Computed values

[DFT (LDA)] Ca2MnO3 (space group Immm), +1.2% uniaxial strain along [010] (remark: doubtful): hole conductivity effective mass (directional harmonic mean) = 6.262 m0
[DFT-r2SCAN] Fe8PtNi (space group P3m1): volume per atom = 12.5 Å3/atom
[DFT-r2SCAN] Ag1 Au1 Cu1 In1 (space group Pmm2): calculated energy gap = 0.00 eV
[DFT-HSE06] Ge2 Nb2 O7 (space group C2/m): volume per atom = 15.9 Å3/atom
[DFT (LDA)] C4 Mo1 Ti2 V1 (space group C2/m): calculated energy gap = 0.00 eV
[rVV10] Sn1 Te4 W1 (space group Cm): heat of formation = 0.10 eV/atom
[r2SCANh] MgC2 (space group P42/mnm), +3% biaxial strain in the (100) plane, other dimensions held: calculated energy gap = 3.88 eV
[MACE-MPA-0 (machine-learned potential)] Ca4 Co1 Se5 (space group R-3m): wavenumber of the lowest-lying optical phonon at the Brillouin zone centre (negative if imaginary) = 56.22 cm-1
[r2SCAN+D3(BJ)-ATM] Ca1 O7 V2 Zn1 (space group C2): volume per atom = 13.0 Å3/atom
[SCAN] Au3 Pt2 (space group R-3m), at a pressure of 8 GPa: calculated energy gap = 0.00 eV
[DFT-PBEsol] Al1 Ru2 Ta2 (space group P4/mbm): heat of formation = -0.18 eV/atom
[rSCAN] Cs1 Rb1 Se1 Te1 (space group P3m1): electron band mass = 0.34 m0